Computed values

Compound & Space group & Case & Theory & Result \\
\hline
Ag3PdZn2Si4 & C2 & - & PET-OMAD-S (machine-learned potential) & volume per atom 16.9 Å³/atom \\
V2MoGe6 & C222 & (001) surface, 19.7 Å film & DFT-PBEsol & net magnetic moment μ 0.11 μB per atom \\
AgCl6Rb2Rh(10-10) slab & #164 & film thickness 12.0 Å & HISS & conduction band minimum below the vacuum level 2.95 eV \\
NTiZr2(100) slab & #71 & film thickness 9.9 Å & DFT-PBEsol & theoretical bandgap 0.00 eV \\